- NbFe2 (space group Fd-3m), no spin: LAK (remark: doubtful: it includes the strain energy of another functional's geometry) energy relative to the ferromagnetically initialized state 667.4 meV per Fe atom
- ordered CdS0.25Te0.75 (space group P-43m): PBEsol volume per atom 32 A^3/atom
- SrZnGeSe4 (space group Ama2): HSE06 calculated Eg (direct) 2.586 eV
- YNaO2 (space group P63/mmc), on the lattice of YAgO2: PBEsol calculated Eg (direct) 2.073 eV
- MnNi7 (space group Im-3m): HSE06 (remark: doubtful; without LO-TO splitting) highest phonon wavenumber at q = 0 (without LO–TO splitting) 309 cm^-1
- FeSi-type ruthenium monosilicide (space group P213), +0.8% uniaxial strain along [110]: PBEsol volume per atom 13 A^3/atom
- MnNi5Pd2 (space group I4/mmm), on the lattice of MnNi5Cu2: r2SCAN net magnetization 0.9 μB/atom
- yttrium oxide bromide (YOBr) (space group P4/nmm), on the lattice of SbOBr: vdW-DF2 hole effective mass (harmonic mean over directions) 1.033 m₀